First-principles data

| crystal | case | functional | remark | core-level Xe 3d5/2 binding-energy shift (relative to Xe bonded to 2 F in gaseous XeF2, after adding the adsorbate-free surface's work function) [eV] |
|---|---|---|---|---|
| TiN(111), with a full layer of NH in the places of the next N | Xe atom (no bond to the surface) of reacted XeF2 (split into Xe (with no bond to the surface) and 2 × F (on Ti)), coverage 1.08 per nm² | RPBE ΔSCF on r²SCAN+rVV10 geometries | not checked against measurements; an idealized termination; other products may be lower; the hole is probably overscreened in this small cell | -5.35 |